Calculated properties

Rh-Zn-Al compound Rh$_3$Zn$_2$Al in Cmmm
functional: r²SCAN
DOS at the Fermi level: 0.33 per eV per atom

La-Hf-Ta-Ir compound LaHfTaIr$_2$ in I$\bar{4}$m2
functional: r²SCAN
partial DOS of La 5d states at E$_F$ per eV and La atom: 0.79
partial DOS of La 4f states at E$_F$ per eV and La atom: 0.069
partial DOS of Hf 5d states at E$_F$ per eV and Hf atom: 0.48
partial DOS of Ta 5d states at E$_F$ per eV and Ta atom: 0.62
partial DOS of Ir 5d states at E$_F$ per eV and Ir atom: 0.19